crystal & case & functional & remark & result \\
\hline
gas-phase fragmentation of LaS⁺ to S⁺ and neutral La & - & ωB97M-V//ωB97X-D3(BJ) & not checked against measurements; includes a large, rough spin-orbit shift; an atom's spin-orbit lowering may be too small & dissociation energy at 0 K 10.56 eV \\
β-Ga$_2$O$_3$(010), hydroxylated, terminal OH 5.8 nm⁻², bridging OH 5.8 nm⁻² & reaction O-H* + Sn(tBu)(NMe2)3 → O-Sn(tBu)(NMe2)2* + HNMe2 (first ligand exchange), surface cell area 1.37 nm² & rev-vdW-DF2//r2SCAN+rVV10 & r2SCAN+rVV10 missed its lab check on barriers; other bonds change too & activation barrier (from the adsorbed state) 0.06 eV; transition-state energy (relative to the separated reactants) -1.19 eV; reverse barrier (from the adsorbed products) 0.07 eV \\
production of OAc⁻ plus Mo(OAc)$_2$ by dissociative attachment of a free electron to vapor-phase Mo(OAc)$_3$ & - & PBE0-D3(BJ)//ωB97X-D3(BJ) & not checked against measurements & thermochemical threshold energy at 0 K 0.94 eV \\
β-Si$_3$N$_4$ (0001) with surface densities of 6.0 nm⁻² for NH$_2$ and 6.0 nm⁻² for NH & surface N atom (bonded to 2 Si, and to Zr of the adsorbate; 1.4 Å below the adsorbate-free surface's top heavy atom) beside the adsorbed product of the step N-ZrCl3* + NH3 → N-ZrCl2(NH2)* + HCl (earlier: ZrCl4 binds at N-H and loses Cl as HCl), adsorbed at a surface density of 0.67 × 10¹⁴ per cm² & PBEsol ΔSCF on r2SCAN+rVV10 geometries & its lab check passed, but had no case like this; the product may have lower forms & core-level N 1s binding energy (from the vacuum level of the adsorbate-free surface, calibrated to one measured line) 399.88 eV; core-level N 1s binding-energy shift (relative to the substrate's own line) -0.67 eV \\
antipolar orthorhombic (Pbca) Hf0.5Zr0.5O2 with Te on 12.5% of the cation sites & stress-free, one quasi-random Hf14Zr14Te4O64 cell & r2SCAN+rVV10 & - & effective coordination number of O 3.3; mean bond length of O 2.140 Å \\
the reaction Al(EtCp)Cl* → AlCl* + (EtCp)* on Al/Co-terminated CoAl(110) & - & harmonic transition-state theory on RPBE//rev-vdW-DF2 & - & log10 of the forward rate constant in s⁻¹ (200 °C) 7.8; log10 of the forward rate constant in s⁻¹ (300 °C) 8.8; log10 of the forward rate constant in s⁻¹ (400 °C) 9.5; log10 of the backward rate constant in s⁻¹ (300 °C, per site at unit coverages) 6.9 \\
Cu(110) surface carrying 2.8 adsorbed sulfur atoms per nm², with no termination before adsorption & surface unit cell of 0.72 nm² & rev-vdW-DF2//r2SCAN+rVV10 & r2SCAN+rVV10 missed its lab check on level shifts & work function 5.07 eV; change in work function from the unmodified surface 0.34 eV \\
the reaction SiBrI2* → SiBrI* + I* on Si-terminated hexagonal MoSi2(10-11) & - & RPBE//rev-vdW-DF2 & not checked against measurements; the surface itself rearranges & reaction energy (each species adsorbed separately) -0.81 eV \\
XeF$_2$(ads) on clean Rh(111) & coverage 1.01 per nm², reacted: split into Xe (on Rh) and 2 × F (on Rh), 2 Xe-F bonds opened & r2SCAN+rVV10 & - & net Bader charge on the adsorbate's original atoms -1.21 e; work function change on adsorption -0.18 eV \\
non-crystalline InGaZnO$_4$ carrying 6.9 OH per nm² of surface & surface Ga atom (bonded to 4 O; 4.7 Å below the adsorbate-free surface's top heavy atom) beside intact adsorbed TaCl5, adsorbed at a surface density of 0.86 × 10¹⁴ per cm² & r2SCAN ΔSCF on r2SCAN+rVV10 geometries & its lab check passed, but had no case like this; one small patch, and a learned potential made the glass; the surface is metastable, as it has a lower form; its calibration, in a metal, may not carry over; at best metastable, as a reacted form is lower; a bond of the surface opens & core-level Ga 2p3/2 binding energy (from the vacuum level of the adsorbate-free surface, calibrated to one measured line) 1121.57 eV \\
gas-phase ligand-exchange reaction CuI + Si$_2$H$_6$ → CuH + SiH$_3$SiH$_2$I & - & ωB97X-D3(BJ) & - & Cu-I distance (reacting bond in the first reactant) 2.37 Å; Cu-I Mayer bond order (reacting bond in the first reactant) 1.04; Hirshfeld charge on the Cu in the first reactant 0.36 e; Si-H distance (reacting bond in the second reactant) 1.49 Å; Si-H Mayer bond order (reacting bond in the second reactant) 0.95; Hirshfeld charge on the Si at the reaction site in the second reactant 0.2 e \\
H-terminated Si(001)-(2×1) with a single Ga atom as the dimer partner of the first atom & reaction H* + H* → H2(g) (recombinative desorption) at neighbouring atoms of two dimers in one row (Si-H and Si-H), Ga not H-terminated, 2.36 nm² slab cell & rev-vdW-DF2//r2SCAN+rVV10 & not checked against measurements & reaction energy (to the separated products) 2.19 eV; reaction energy (to the adsorbed products, before desorption) 2.10 eV; desorption energy of the gaseous product 0.08 eV \\
amorphous silicon oxycarbide with 9% C and no H (modelled as Si42C10O64) & reaction Si-O + H2 → Si-H + H-O of one molecule with one Si-O bond, at one 1.67 Å bond picked for a low transition state, with the attacked Si bonded to 4 O, and the leaving O to 2 Si at an angle of 158° to the bond & r2SCAN+rVV10 & this method missed its lab check on reaction energies; the glass is a bond-switching model & reaction energy (from the free gas and the empty glass, negative if favourable) 0.01 eV \\
hydroxylated monoclinic ZrO$_2$($\bar{1}$11) facet bearing 4.5 bridging OH groups per square nanometer & reaction [C5H7O2]* + Ru(tmm)(CO)3 → [C5H7O2]Ru(tmm)(CO)2* + CO (Ru(tmm)(CO)3 = tricarbonyl(trimethylenemethane)ruthenium) at a full inhibitor layer of acetylacetone (enol) (bound by Hacac + OH* → C5H7O2* + H2O; 3.0 per nm²), less one molecule per cell,, 1.33 nm² surface unit cell & rev-vdW-DF2//r2SCAN+rVV10 & not checked against measurements; the reference layer relaxed to a lower form & reaction energy (from the separated reactants to the adsorbed products) 1.44 eV; reaction energy (from the separated reactants to the separated products) 1.29 eV \\
adsorbed N atom on CoSi(100) with mixed Co–Si termination & - & RPBE//rev-vdW-DF2 & the same calculation in rev-vdW-DF2 missed its lab check & formation energy (against NH3(g) and H2(g)) 1.18 eV \\
the gas-phase ligand exchange AlF3 + AlH(CH3)2 → AlHF2 + Al(CH3)2F & - & collision theory for hard spheres 5 Å across & not checked against measurements; no saddle was found, and the real rate may be far lower; the pair may be trapped as a complex & log10 of an upper bound on the rate constant in cm³ molecule⁻¹ s⁻¹ (100 °C, high-pressure limit) -9.4; log10 of an upper bound on the rate constant in cm³ molecule⁻¹ s⁻¹ (200 °C, high-pressure limit) -9.4; log10 of an upper bound on the rate constant in cm³ molecule⁻¹ s⁻¹ (300 °C, high-pressure limit) -9.3; log10 of an upper bound on the rate constant in cm³ molecule⁻¹ s⁻¹ (400 °C, high-pressure limit) -9.3 \\